Computed values

formula & symmetry & functional & remark & result \\
\hline
B6 Hf1 Ti2 & P6/mmm & r²SCAN & - & PDOS(E$_{F}$) of hafnium 5d orbitals per eV per atom of Hf 0.16; PDOS(E$_{F}$) of titanium 3d orbitals per eV per atom of Ti 0.32; PDOS(E$_{F}$) of boron 2p orbitals per eV per atom of B 0.030 \\
Ba1 Ca1 Zn1 & I4mm & r²SCAN & - & reflectance (λ = 450 nm) 50 %; reflectance (λ = 550 nm) 67 %; reflectance (λ = 633 nm) 63 %; reflectance (λ = 650 nm) 61 % \\
C$_{14}$H$_{10}$CoN$_{6}$O$_{4}$ & Cc & r2SCAN+rVV10 shifted to the HSE06 gap & - & refractive index at 589 nm for light polarized at 19° to a 1.65; index of refraction along b at a wavelength of 589 nm 1.68; index of refraction at 589 nm for light polarized 38° from the c-axis 1.78 \\
Co1 Sc1 Sn4 & I4/mcm & r²SCAN & - & Co NQCC (absolute value) 26.7 MHz; position of the highest-frequency peak in the cobalt NQR spectrum 5.73 MHz; EFG tensor eigenvalue V$_{zz}$ for Sn 8.69 ×10²¹ V/m²; asymmetry parameter of the electric field gradient at Sn 0.91 \\
Mn1 S8 V3 & P6$_{3}$mc & r²SCAN & - & free-carrier plasma frequency 0.25 eV; RMS Fermi velocity 0.85 ×10⁵ m/s; λ × ρ$_{0}$ 736 ×10⁻¹⁶ Ω m²; lowest plasma frequency ω$_{p}$ 0.18 eV; ω$_{p}$,max 0.34 eV; figure of merit ρλ along the optimal transport axis 433 ×10⁻¹⁶ Ω m² \\
Ru1 S4 Ta1 & Amm2 & r2SCAN+rVV10 & - & DOS at the Fermi level 0.32 per eV per atom \\
Fe1 Ga1 Ni1 V1 & F$\bar{4}$3m & r²SCAN & - & L* 80; a* coordinate in CIELAB color space 0.00; CIELAB b* -2; CIELAB chroma 2 \\
Ag1 La2 Ni1 & P2$_{1}$/m & r²SCAN & - & elastic modulus c$_{11}$ 59.7 GPa; elastic modulus c$_{12}$ 49.4 GPa; elastic modulus c$_{13}$ 43.0 GPa; elastic modulus c$_{22}$ 75.8 GPa; elastic modulus c$_{23}$ 44.9 GPa; elastic modulus c$_{33}$ 66.3 GPa \\
Au11 Ge1 Sr1 & C2/m & r²SCAN & - & free-carrier plasma frequency 4.59 eV; RMS Fermi velocity 7.44 ×10⁵ m/s; λ × ρ$_{0}$ 18.4 ×10⁻¹⁶ Ω m²; lowest plasma frequency ω$_{p}$ 4.28 eV; ω$_{p}$,max 5.02 eV; figure of merit ρλ along the optimal transport axis 16.1 ×10⁻¹⁶ Ω m² \\
Gd2 O1 S2 & P2$_{1}$/c & r²SCAN & - & magnetic moment 0.00 μB/atom \\
Pd15Sn4Te & P4/mmm & r²SCAN & - & Pd–Pd nearest-neighbor distance 2.81 Å; d$_{NN}$(Pd–Sn) 2.81 Å; d$_{NN}$(Pd–Te) 2.84 Å \\
Na3 Pa1 Se6 Sn2 & C2/m & HSE06 & - & calculated bandgap energy 1.74 eV \\
Tb1 Tl1 & Pm$\bar{3}$m & r²SCAN & 4f levels left out & calculated bandgap energy 0.00 eV \\
Au1 Bi1 Te1 & P3m1 & r2SCAN+rVV10 & - & DOS at the Fermi level 0.35 per eV per atom \\
MgNb2Ir2 & P4/mbm & r²SCAN & - & real permittivity ε′ at 633 nm 6.1; ε$_{2}$ at 633 nm 26 \\
hexagonal BaAl$_{2}$O$_{4}$ & P6$_{3}$ & r²SCAN & - & conduction-band effective mass parallel to the ab plane 0.46 mₑ; effective electron mass in the c direction 0.49 mₑ \\